First-principles data

formula & space group & case & method & remark & result \\
\hline
beta-Ga2O3 & C2/m & Ca on Ga's site next to a vacancy of O, on the O site with 3 Ga neighbours at a mean 1.91 Å and the Ga site with 6 O neighbours at a mean 2.00 Å, net spin 0 μB at charge +1 and 1 μB at charge 0 & DD-r2SCAN & one charge is never the lowest (negative U); one vibration describes it poorly; the host also self-traps holes; such barriers missed their lab check, and real ones can be far lower & classical hole capture barrier at charge 0 from the configuration coordinate diagram 1.13 eV \\
zirconium orthosilicate & I4₁/amd & O-site vacancy (V_O), spin magnetic moments of 1 and 0 μB in charge states -1 and -2, respectively, metastable in charge state -1 & HISS & the spin is unsure; a lower electronic state was found; such barriers missed their lab check, and real ones can be far lower & classical barrier to electron trapping by the defect in charge state -1, from configuration-coordinate curves 0.03 eV; nonradiative electron capture barrier in the Marcus approximation, charge state -1 before capture 0.03 eV \\
4H-SiC & P63mc & B on C's site next to a vacancy of Si, on the hexagonal site of C and the hexagonal site of Si, net spin 0 μB at charge +1 and 1 μB at charge 0 & HSE & one charge is never the lowest (negative U); the same atoms are lower as another defect; the spin is unsure; it has rearranged away from the named sites; the carrier changes its orbital on the way; from an extrapolated curve; such barriers missed their lab check, and real ones can be far lower & classical barrier to electron trapping by the defect in charge state +1, from configuration-coordinate curves 0.06 eV \\
monoclinic zirconium oxide & P2₁/c & C interstitial (Cᵢ), spin magnetic moments of 1 and 0 μB in charge states -3 and -4, respectively, metastable in charge state -3 & r²SCAN & one charge is never the lowest (negative U); the same atoms are lower as another defect; such barriers missed their lab check, and real ones can be far lower & classical barrier to electron trapping by the defect in charge state -3, from configuration-coordinate curves 0.01 eV; nonradiative electron capture barrier in the Marcus approximation, charge state -3 before capture 0.01 eV \\
zinc-blende SiGe & F4̄3m & defect pair of a P-on-Ge substitution and a Si-site vacancy (P_Ge–V_Si), atomically ordered alloy, net magnetization 1 μB/cell (q = 0), 2 μB/cell (q = -1) & HISS & the spin is unsure; the carrier changes its orbital on the way; from an extrapolated curve; such barriers missed their lab check, and real ones can be far lower & classical hole capture barrier at charge -1 from the configuration coordinate diagram 0.33 eV \\
monoclinic hafnium dioxide & - & defect pair of a Ca-on-Hf substitution and an O-site vacancy (Ca_Hf–V_O), O site with 3 Hf ligands, mean bond length 2.08 Å, net spin moment 0 μB when the charge is +2 and 1 μB when it is +1, metastable geometry at charge +1 & HSE & one charge is never the lowest (negative U); the host also self-traps holes; such barriers missed their lab check, and real ones can be far lower & classical hole capture barrier at charge +1 from the configuration coordinate diagram 1.74 eV; ΔEb for h⁺ capture (Marcus), initial charge state +1 1.62 eV \\
gallium(III) nitride & - & defect pair of an Al-on-Ga substitution and a Li-on-Ga substitution (Al_Ga–Li_Ga), spin-polarized, total moment 3 μB at charge state +1 and 2 μB at charge state 0 & HSE & the same atoms are lower as another defect; the spin is unsure; from an extrapolated curve; such barriers missed their lab check, and real ones can be far lower & classical hole capture barrier at charge 0 from the configuration coordinate diagram 0.12 eV; ΔEb for h⁺ capture (Marcus), initial charge state 0 0.11 eV \\
hafnium zirconate & Pc & N interstitial (Nᵢ), spin magnetic moments of 0 and 1 μB in charge states +3 and +2, respectively, metastable in charge state +2 & HISS & the carrier changes its orbital on the way; one vibration describes it poorly; from an extrapolated curve; such barriers missed their lab check, and real ones can be far lower & classical barrier to electron trapping by the defect in charge state +3, from configuration-coordinate curves 0.10 eV \\